First-principles data

Li2IBr (I-42d) was studied in TASK, where its hole effective mass (harmonic mean over directions) equals 1.844 m_0.

Within r2SCAN meta-GGA, Na2CdTe2 (P3m1) is found to have a hole effective mass (harmonic mean over directions) of 0.338 m_0.

Within LMBJ, K5AgO2Po (P4/mmm) (remark: doubtful) is found to have a hole effective mass (harmonic mean over directions) of 2.721 m_0.

Within AK13, CaBeSe2 (I-42d) is found to have a hole effective mass (harmonic mean over directions) of 0.723 m_0.

CsY2TlTe4 (P-6m2) was studied in r2SCAN meta-GGA, where its hole effective mass (harmonic mean over directions) equals 0.708 m_0.

As4Se4Br3Cl (Cm) was studied in rVV10, where its hole effective mass (harmonic mean over directions) equals 0.713 m_0, its polycrystalline shear modulus in the Voigt-Reuss-Hill approximation equals 16.46 GPa, its Young's modulus (Voigt–Reuss–Hill average) equals 41.98 GPa and its Hill-averaged Poisson ratio equals 0.276.

CsNaSeF6 (P312) was studied in TASK (remark: doubtful), where its hole effective mass (harmonic mean over directions) equals 6.620 m_0.

K2PdO2 (Cmc21) was studied in r2SCAN meta-GGA, where its hole effective mass (harmonic mean over directions) equals 2.580 m_0.

Within r2SCAN meta-GGA, MgCdGa4O8 (F-43m) (remark: doubtful) is found to have a hole effective mass (harmonic mean over directions) of 1.133 m_0.

Within TASK, Ba5Sb2OS (P4/mmm) is found to have a hole effective mass (harmonic mean over directions) of 0.374 m_0.

BeZn3S3Te (P3m1) was studied in DFT (PBEsol), where its hole effective mass (harmonic mean over directions) equals 0.277 m_0, its polycrystalline shear modulus in the Voigt-Reuss-Hill approximation equals 31.87 GPa, its Young's modulus (Voigt–Reuss–Hill average) equals 83.08 GPa, its second-order elastic constant C11 equals 111.6 GPa and its second-order elastic constant C12 equals 49.28 GPa.

Within DFT-LDA, Cs5AuO2Te (P4/mmm) (remark: doubtful) is found to have a hole effective mass (harmonic mean over directions) of 1.590 m_0.

Within TASK, Cs2AgRhCl6 (Fm-3m) is found to have a hole effective mass (harmonic mean over directions) of 3.562 m_0.

Within r2SCAN meta-GGA, Au2CaSiS4 (Pmn21) (remark: doubtful) is found to have a hole effective mass (harmonic mean over directions) of 0.881 m_0.

Within DFT (PBEsol), CsNaLi2Te2 (P4mm) is found to have a hole effective mass (harmonic mean over directions) of 0.708 m_0, a polycrystalline shear modulus in the Voigt-Reuss-Hill approximation of 6.73 GPa, a Young's modulus (Voigt–Reuss–Hill average) of 17.77 GPa, a second-order elastic constant C11 of 38.25 GPa and a second-order elastic constant C12 of 2.86 GPa.

Within r2SCAN meta-GGA, In3Al2P5 (I-4m2) is found to have a hole effective mass (harmonic mean over directions) of 0.273 m_0, a polycrystalline shear modulus in the Voigt-Reuss-Hill approximation of 40.55 GPa, a Young's modulus (Voigt–Reuss–Hill average) of 103.6 GPa, a second-order elastic constant C11 of 140.3 GPa and a second-order elastic constant C12 of 32.65 GPa.

Within r2SCAN+D4, In2Al2PSb2As (Pmm2) is found to have a hole effective mass (harmonic mean over directions) of 0.154 m_0 and a mixing enthalpy with respect to Pmm2 In2Al2PAs3 and Pmm2 In2Al2PSb3 of 27.09 meV atom⁻¹.

BeZn4S4Te (R3m) was studied in r2SCAN meta-GGA, where its hole effective mass (harmonic mean over directions) equals 0.323 m_0.

Within SCAN+rVV10, CaGe4O9 (C2) (remark: doubtful) is found to have a hole effective mass (harmonic mean over directions) of 4.666 m_0.

Within DFT (PBEsol), Tl2In3Cl2Br3 (Cm) (remark: doubtful) is found to have a hole effective mass (harmonic mean over directions) of 0.302 m_0.

Pb3STeSe (C2/m) was studied in DFT (PBEsol) (remark: doubtful: the gap is so narrow that the bands may be inverted), where its hole effective mass (harmonic mean over directions) equals 0.093 m_0.

BeCd2Zn3Te6 (P3m1) was studied in r2SCAN meta-GGA, where its hole effective mass (harmonic mean over directions) equals 0.336 m_0.

Within DFT (PBEsol), CsK2Nb3O9 (P3m1) (remark: doubtful) is found to have a hole effective mass (harmonic mean over directions) of 1.730 m_0.

Within r2SCAN meta-GGA, CdPb3S2Se2 (Pmm2) (remark: doubtful: the gap is so narrow that the bands may be inverted) is found to have a hole effective mass (harmonic mean over directions) of 0.118 m_0.